According to DFT-r2SCAN, a Zn atom (bonded to 4 O; 3.70 Å from the defect) at interstitial H (charge -1; as H on metal; nearest metals Zn at 1.7 Å, Zn at 1.8 Å, In at 3.1 Å, In at 3.4 Å and Zn at 3.7 Å) in amorphous InGaZnO4 of low density (5.24 g/cm³) (remark: such values missed their lab check; a learned potential made the glass; the structure isn't a minimum in HSE06; usually not the lowest form at this charge; includes a lasting rearrangement of the glass) has a QCC C_Q for Zn-67 of 26.2 MHz and a quadrupolar asymmetry parameter ηQ of 0.39.